First-principles data

amorphous In-Ga-Zn-O (In:Ga:Zn = 5:1:3), In atom (neighbours O at 2.01, 2.09, 2.13, 2.14 and 2.32 Å; nearest metal In at 3.13 Å; 2.61 Å from the defect) at interstitial H (charge +1; as a hydroxyl; nearest metals Zn at 2.6 Å, In at 2.6 Å, In at 2.7 Å, In at 2.7 Å and In at 2.8 Å) by r2SCAN meta-GGA (remark: such values missed their lab check, which had only other elements; a learned potential made the glass) -> quadrupole coupling C_Q of ¹¹⁵In 242 MHz, field-gradient asymmetry η 0.88
InAlP2 (P-4m2) with a substitutional Be concentration of 3.4×10²⁰/cm³ (3.12% of In lattice sites), ordered alloy, neutral dopants in a periodic supercell, undoped r2SCAN lattice parameters, without SOC by r2SCAN meta-GGA (remark: not checked against measurements) -> band velocity relative to the undoped band's (corrected for the array's band folding, at the Fermi surface) 0.99, spectral weight kept by the unfolded band (at the Fermi surface) 98 %, share of the band on Be (at the Fermi surface) 0.4 %, share of the band on the replaced atom before doping (at the Fermi surface) 0.5 %
the aqueous cleavage of the Ta-O bond of TaO(OH)2-OTaO(OH)2 (a cluster model of Ta2O5) by HF, 6 further explicit waters, etchant at 1 mol/L, a path on which the metal first binds the new group by LC-ωPBE-D3(BJ)/SMD//B3LYP-D4 (remark: this method missed its lab check; includes the metal's uptake of water; the metal may hold too few waters; forms with a further bridge, which can be much lower, were left out) -> Gibbs energy of the product complex relative to the separated reactants (25 °C) -106.7 kJ/mol
bare amorphous InGaZnO4, etch step CHF3(g) → CHF2 (on 1 O) + F (on 1 Ga), with the surface's O-Ga parted (CHF3 breaking its C-F bond), 1.16 nm² cell by r²SCAN+rVV10 (remark: one patch of a glass that a learned potential made) -> zero-point correction to the activation barrier (from the adsorbed state) -0.06 eV, zero-point correction to the transition-state energy (relative to the separated reactants) -0.05 eV, zero-point correction to the adsorption energy before reaction 0.02 eV, zero-point correction to the reaction energy (from the separated reactants to the product) 0.01 eV